LDA run on Y5N4 (space group P-3m1), (0001)-oriented surface finished: surface energy = 1.1 J/m²
r2SCAN run on In4RhCa (space group Pmma), (011)-oriented surface finished: surface energy = 0.9 J/m²
r2SCAN+rVV10 run on SnCdCu2Te2Se2 (space group Fmm2), (010)-oriented surface finished: surface energy = 0.5 J/m²
r2SCAN+rVV10 run on tetragonal GaAgS2, (110)-oriented surface finished: surface energy = 0.6 J/m²
r2SCAN run on Ni6SiAs (space group P4/mmm), (111)-oriented surface, spin-restricted finished: surface energy = 1.9 J/m²
r2SCAN run on Mo7Ti (space group P4/mmm), (100)-oriented surface finished: surface energy = 3.0 J/m²
r2SCAN run on MgBeSi2P4 (space group I-4), (100) surface finished: surface energy = 1.0 J/m²
r2SCAN run on Sc6Mg2N (space group Fm-3m), (110) surface finished: surface energy = 1.5 J/m²
r2SCAN run on Li2ZrTeO6 (space group R3), (01-15) surface (remark: may be polar) finished: surface energy = 1.6 J/m²
r2SCAN+rVV10 run on ScAsTe (space group P4/nmm), (001)-oriented surface finished: surface energy = 0.4 J/m²
r2SCAN run on MnAs2O6 (space group P-31m), (0001)-oriented surface finished: surface energy = 0.9 J/m²
r2SCAN run on CaSc2O4 (space group Pnma), (101) surface finished: surface energy = 1.5 J/m²
r2SCAN run on Ga2Ag4Na (space group P42/mnm), (221)-oriented surface finished: surface energy = 0.8 J/m²
r2SCAN run on ordered Hf0.75Zr2.25O (space group R32), (11-26)-oriented surface finished: surface energy = 1.8 J/m²
r2SCAN run on Ta5Si3N (space group P63/mcm), (21-32)-oriented surface finished: surface energy = 2.4 J/m²
r2SCAN run on W5N6 (space group P63/mcm), (10-11) surface finished: surface energy = 2.1 J/m²
r2SCAN run on PuSr3N4 (space group Fmm2), (111)-oriented surface (remark: perhaps lowered by a distortion) finished: surface energy = 0.8 J/m²
PBEsol run on Nb2TiC2 (space group R-3m), (01-15)-oriented surface finished: surface energy = 2.4 J/m²
r2SCAN run on Rh6MgAs4 (space group P-6m2), (10-11)-oriented surface finished: surface energy = 1.2 J/m²
r2SCAN run on OsHf (space group Pm-3m), (100)-oriented surface finished: surface energy = 3.0 J/m²
r2SCAN run on SrPtSn3 (space group I4mm), (110) surface finished: surface energy = 0.7 J/m²
r2SCAN run on Aurivillius-phase Ta2Bi2BaO9 (space group I4/mmm), (310)-oriented surface finished: surface energy = 1.0 J/m²
r2SCAN run on Ni2TbSi2 (space group I4/mmm), (112)-oriented surface, spin-restricted finished: surface energy = 1.8 J/m²
r2SCAN run on Sc2TiO5 (space group Cmcm), (100) surface finished: surface energy = 1.0 J/m²